First-principles data

Compound	Symmetry	Method	Result	observed
monoclinic NaGe₂O₆As	C2/c	r2SCAN shifted to the HSE06 gap	refractive index at 589 nm (along b) 1.80; refractive index at 589 nm (at 26° from a) 1.82; refractive index at 589 nm (at 43° from c) 1.95	-
orthorhombic CaTeO₄	Pbcn	r2SCAN shifted to the HSE06 gap	refractive index at 589 nm (along a) 1.79; refractive index at 589 nm (along b) 1.85; refractive index at 589 nm (along c) 1.84	-
monoclinic Ga₂ZnTe₂Se₂	C2	r2SCAN+rVV10 shifted to the HSE06 gap	refractive index at 589 nm (along b) 3.14; refractive index at 589 nm (nearly perpendicular to the ab plane) 3.15; refractive index at 589 nm (at 7° from a) 3.26	-
tetragonal EuCs₂Br₂Cl₂	I4/mmm	r2SCAN+rVV10 shifted to the HSE06 gap	refractive index at 589 nm (across c) 1.67; refractive index at 589 nm (along c) 1.66	-
Ba2Gd2Si4O13	C2/c	r2SCAN shifted to the HSE06 gap	refractive index at 589 nm (at 27° from a) 1.73; refractive index at 589 nm (at 13° from c) 1.74; refractive index at 589 nm (along b) 1.75	-
V3IBr7	Cm	r2SCAN+U+rVV10 shifted to the HSE06 gap	refractive index at 589 nm (at 26° from a) 2.03; refractive index at 589 nm (along b) 2.10; refractive index at 589 nm (at 26° from c) 2.27	-
Ca6NiN5	P63/mcm	r2SCAN shifted to the HSE06 gap	refractive index at 589 nm (across c) 3.03; refractive index at 589 nm (along c) 2.39	-
monoclinic IrPa₃Cs₂O₁₂	C2/m	r2SCAN shifted to the HSE06 gap	refractive index at 589 nm (nearly perpendicular to the ab plane) 2.06; refractive index at 589 nm (along b) 2.37; refractive index at 589 nm (at 6° from a) 2.51	-
monoclinic MoSr₂O₅	C2/m	r2SCAN shifted to the HSE06 gap	refractive index at 589 nm (along b) 1.90; refractive index at 589 nm (nearly perpendicular to the bc plane) 1.90; refractive index at 589 nm (at 8° from c) 1.95	-
rhombohedral Zr₆CI₁₂	R3̄	r2SCAN+rVV10 shifted to the HSE06 gap	refractive index at 589 nm (across c) 3.27; refractive index at 589 nm (along c) 3.16	-
monoclinic KH₇C₃O₃	C2/m	r2SCAN+rVV10 shifted to the HSE06 gap	refractive index at 589 nm (nearly perpendicular to the bc plane) 1.59; refractive index at 589 nm (along b) 1.59; refractive index at 589 nm (at 9° from c) 1.62	-
tetragonal MoGd₂O₆	I4̄2m	r2SCAN shifted to the HSE06 gap	refractive index at 589 nm (across c) 2.06; refractive index at 589 nm (along c) 2.10	-
monoclinic NbS₂Br₂	C2/m	r2SCAN+rVV10 shifted to the HSE06 gap	refractive index at 589 nm (nearly perpendicular to the ab plane) 2.45; refractive index at 589 nm (at 10° from a) 2.65; refractive index at 589 nm (along b) 2.77	-
Ca3CoMnO6	C2/c	r2SCAN+U shifted to the HSE06 gap	refractive index at 589 nm (along b) 2.12; refractive index at 589 nm (at 35° from c) 2.12; refractive index at 589 nm (at 38° from a) 2.21	-
chalcopyrite SnBeAs₂	-	r2SCAN shifted to the HSE06 gap	refractive index at 589 nm (across c) 4.05; refractive index at 589 nm (along c) 3.84	-
orthorhombic VAg₂RbS₄	Ama2	r2SCAN+rVV10 shifted to the HSE06 gap	refractive index at 589 nm (along a) 2.89; refractive index at 589 nm (along b) 3.05; refractive index at 589 nm (along c) 3.00	-
monoclinic C₄H₈Cl₄N₃O₂P₃	Cc	r2SCAN+rVV10 shifted to the HSE06 gap	refractive index at 589 nm (nearly perpendicular to the bc plane) 1.68; refractive index at 589 nm (along b) 1.69; refractive index at 589 nm (at 7° from c) 1.70	-
Pb(PF6)Br	P1	r2SCAN shifted to the HSE06 gap	refractive index at 589 nm (nearly perpendicular to the ab plane) 1.60; refractive index at 589 nm (at 8° from a) 1.82; refractive index at 589 nm (perpendicular to the ac plane) 1.89	-
monoclinic CdO₂Cl₂	C2/m	r2SCAN+rVV10 shifted to the HSE06 gap	refractive index at 589 nm (at 23° from c) 1.63; refractive index at 589 nm (along b) 1.67; refractive index at 589 nm (at 15° from a) 1.77	-
tetragonal Fe₂Cu₂Ba₃O₅Se₂	I4/mmm	r2SCAN shifted to the HSE06 gap	refractive index at 589 nm (across c) 2.62; refractive index at 589 nm (along c) 2.70	-
triclinic C₈H₁₂CuN₁₈O₆	P1̄	r2SCAN+rVV10 shifted to the HSE06 gap	refractive index at 589 nm (at 18° from c) 1.59; refractive index at 589 nm (at 48° from a) 1.66; refractive index at 589 nm (at 35° from b) 1.78	-
Li3PbMnO6	P1	r2SCAN shifted to the HSE06 gap	refractive index at 589 nm (at 26° from b) 2.14; refractive index at 589 nm (at 22° from c) 2.49; refractive index at 589 nm (at 43° from a) 2.63	-
monoclinic InBiO₃	C2/c	r2SCAN shifted to the HSE06 gap	refractive index at 589 nm (along b) 2.22; refractive index at 589 nm (at 28° from c) 2.27; refractive index at 589 nm (at 47° from a) 2.29	-
orthorhombic PdCoSr₂O₅	Cmc2₁	r2SCAN+U shifted to the HSE06 gap	refractive index at 589 nm (along a) 3.00; refractive index at 589 nm (along b) 3.21; refractive index at 589 nm (along c) 2.46	-
triclinic C₁₅H₉BrN₂O	P1̄	r2SCAN+rVV10 shifted to the HSE06 gap	refractive index at 589 nm (at 35° from b) 1.56; refractive index at 589 nm (at 35° from a) 1.95; refractive index at 589 nm (at 39° from c) 2.58	-
orthorhombic K₂CuSO₄Cl₂	Pnma	r2SCAN shifted to the HSE06 gap	refractive index at 589 nm (along a) 1.60; refractive index at 589 nm (along b) 1.55; refractive index at 589 nm (along c) 1.67	-
orthorhombic TaLaO₄	Cmc2₁	r2SCAN shifted to the HSE06 gap	refractive index at 589 nm (along a) 2.15; refractive index at 589 nm (along b) 2.12; refractive index at 589 nm (along c) 2.13	-
rhombohedral Bi₂Pb₃Te₆	R3̄m	r2SCAN+rVV10 shifted to the HSE06 gap	refractive index at 589 nm (across c) 7.28; refractive index at 589 nm (along c) 8.52	-
monoclinic AuFe₂Br₈	C2/m	r2SCAN+U+rVV10 shifted to the HSE06 gap	refractive index at 589 nm (along b) 2.23; refractive index at 589 nm (nearly perpendicular to the bc plane) 2.75; refractive index at 589 nm (at 9° from c) 2.99	-
tetragonal AlIn₃Sb₄	I4̄2m	r2SCAN+rVV10 shifted to the HSE06 gap	refractive index at 589 nm (across c) 5.04; refractive index at 589 nm (along c) 4.97	-
triclinic Cr₂Sr₅N₇	P1̄	r2SCAN shifted to the HSE06 gap	refractive index at 589 nm (at 33° from c) 2.47; refractive index at 589 nm (at 43° from a) 2.59; refractive index at 589 nm (at 41° from b) 2.73	-
1T-SnSe2	P-3m1	r2SCAN+rVV10 shifted to the HSE06 gap	refractive index at 589 nm (across c) 3.63; refractive index at 589 nm (along c) 4.10	refractive index 3.26 (in the basal plane), refractive index 2.88 (along c)